DFT results

Q: What does PBEsol on r2SCAN geometries give for an interstitial Rh atom in a-SiC:H with 42% H (in charge state +3, E_F = (E_VBM + E_CBM)/2, averaged over the most favourable site per cell) (remark: not checked against measurements; the glass is a bond-switching model; charge or spin leaves the guest in some cells)?
A: The solution energy referenced to bulk Rh is 5.28 eV and the solution energy relative to a free Rh atom is -1.39 eV.

Q: What does RPBE on r2SCAN+rVV10 geometries give for one Fe atom on an ideal, vacancy-free InSe ML membrane (freestanding) (remark: the same calculation in r2SCAN+rVV10 missed its lab check; may not be converged)?
A: The saddle-point energy for passing through, measured from the free-atom limit is -1.00 eV.

Q: What does rev-vdW-DF2 give for BN on the Si-terminated (111) surface of NiSi2 (remark: this method missed its lab check)?
A: The reaction energy to form it from the gases BH3, NH3 and H2 is -0.09 eV.

Q: What does rev-vdW-DF2 give for parallel-stacked bilayer WS2 in AbA BcB registry (with +4% biaxial strain applied, stacking notation starts at the bottom, capitals mark anions) (remark: not checked against measurements; sensitive to the choice of valence shells)?
A: The interlayer distance between facing atomic planes is 2.997 Å.

Task: estimate the r2SCAN+rVV10 on rescaled r2SCAN geometries result for H diffusing interstitially in HfN (space group Fm-3m) (remark: not checked against measurements).
Answer: migration energy for three-dimensional diffusion excluding zero-point energy 1.48 eV and migration energy E_m for three-dimensional diffusion including r2SCAN ZPE 1.45 eV

Q: What does r2SCAN+rVV10 give for Si-doped antipolar orthorhombic Pbca HfO2 with 6.25% of the cation sites occupied by Si (in-plane cell vectors of the polar phase's (111) plane scaled by +1% biaxial strain, own orientation of lowest energy, one special quasi-random Hf30Si2O64 cell)?
A: The mean atomic charge of Si from Bader analysis is 3.27 e, the mean atomic charge of Hf from Bader analysis is 2.73 e and the mean atomic charge of O from Bader analysis is -1.38 e.

Q: What does r²SCAN give for an In atom (bonded to 5 O; to 6 O without the defect; 2.38 Å from the defect) at an O vacancy (charge +2; the missing O was bonded to 1 In and 2 Zn; nearest metals Zn at 2.2 Å, Zn at 2.3 Å, In at 2.4 Å, Zn at 3.1 Å and In at 3.1 Å) in amorphous In-Ga-Zn-O (In:Ga:Zn = 2:1:3) (remark: such values missed their lab check, which had only other elements; a learned potential made the glass)?
A: The ¹¹⁵In quadrupolar coupling constant C_Q is -322 MHz and the quadrupole asymmetry parameter η is 0.55.

Q: What does r²SCAN give for O-site F paired with a Ge vacancy in tetragonal GeO2 (q = -3) (remark: such values missed their lab check)?
A: The O 1s E_B(defective) − E_B(pristine) in the initial-state picture for an atom 2.0 Å from the defect centre is -2.50 eV, the Ge 2p E_B(defective) − E_B(pristine) in the initial-state picture for an atom 2.2 Å from the defect centre is -0.93 eV, the initial-state chemical shift of the O 1s binding energy with respect to the defect-free host, averaged over 2 atoms located 2.2 Å from the center of the defect is -2.42 eV, the O 1s E_B(defective) − E_B(pristine) in the initial-state picture for an atom 2.4 Å from the defect centre is -2.81 eV, the Ge 2p E_B(defective) − E_B(pristine) in the initial-state picture for an atom 2.6 Å from the defect centre is -0.49 eV and the average initial-state O 1s core-level shift (CLS, binding-energy scale) from pristine bulk for 2 atoms in the shell 2.9 Å from the defect center, lower in value of the shell's 2 environments is -0.80 eV.

Q: What does harmonic transition-state theory on r2SCAN+rVV10//rev-vdW-DF2 give for the reaction OSiO* → SiO* + O* on Ir(111) (remark: the same calculation in rev-vdW-DF2 missed its lab check on barriers)?
A: The log₁₀ of the forward rate constant k_f (s⁻¹) at 200 °C is 1.6, the log₁₀ of the forward rate constant k_f (s⁻¹) at 300 °C is 3.7, the log₁₀ of the forward rate constant k_f (s⁻¹) at 400 °C is 5.2 and the log10 of the reverse rate coefficient in s⁻¹ per surface site at 300 °C, for unit coverages of the reacting species is 5.7.

Task: estimate the rev-vdW-DF2 result for Ta(CH3)NCl2 adsorbed on N-terminated ε-TaN(10-11).
Answer: longest Ta–Cl bond in the adsorbed species 2.75 Å and intra-adsorbate Ta–N bond length 1.86 Å

Q: What does r2SCAN+rVV10 give for Pca2₁ HfO2 with 6.25% Ti on the cation sites ((001) film under -2% biaxial strain, one quasirandom Hf30Ti2O64 supercell, lowest of the unconstrained polarization-reversal paths found, 32 f.u. reversed)?
A: The volume per cation site at the transition state is 32.03 Å^3 and the calculated E_g (at the transition state) is 3.45 eV.

Q: What does r2SCAN+rVV10 give for W(CO)6/Mo(110), clean surface (molecularly adsorbed at 0.89 per nm²) (remark: partly dissociated, with a bond stretched by over 18%)?
A: The length of the shortest adsorbate-to-surface W-Mo bond is 2.69 Å, the length of the shortest adsorbate-to-surface C-Mo bond is 2.02 Å, the length of the shortest adsorbate-to-surface O-Mo bond is 2.12 Å, the largest change in W-C bond length on adsorption is 0.408 Å and the largest change in C-O bond length on adsorption is 0.220 Å.

Q: What does RPBE//rev-vdW-DF2 give for a RuSi(110) slab (space group Pm-3m) (remark: not checked against measurements)?
A: The work function Φ is 4.80 eV.

Q: What does r²SCAN give for an O atom (neighbours Ga at 1.82 Å (which has 4 O), Zn at 1.99 Å (4 O), In at 2.09 Å (5 O); 2.85 Å from the defect) at an O vacancy (charge +2; the missing O was bonded to 2 In and 1 Ga; nearest metals In at 2.2 Å, Ga at 2.9 Å, Zn at 3.2 Å, In at 3.4 Å and Ga at 3.8 Å) in amorphous In-Ga-Zn-O (In:Ga:Zn = 2:1:1) (remark: such values missed their lab check; a learned potential made the glass)?
A: The electric quadrupole coupling constant C_Q of the O-17 nucleus is 5.74 MHz and the quadrupole asymmetry parameter η is 0.22.

Q: What does rev-vdW-DF2 give for O3/Pt(111), clean surface (molecularly adsorbed at 0.94 per nm²) (remark: the same calculation in r2SCAN+rVV10 missed its lab check; at best metastable, as a reacted form is lower in r2SCAN+rVV10)?
A: The energy of adsorption, negative when adsorption is favorable is -1.84 eV.

Q: What does PBEsol on r2SCAN geometries give for an interstitial Sb in organosilicate glass (SiCOH) with CH2 making up a quarter of the inter-silicon bridges (for q = 0, averaged over cells with only the lowest-energy site of each counted) (remark: not checked against measurements; the glass is a bond-switching model)?
A: The solution energy referenced to bulk Sb is 2.31 eV and the solution energy relative to a free Sb atom is -0.79 eV.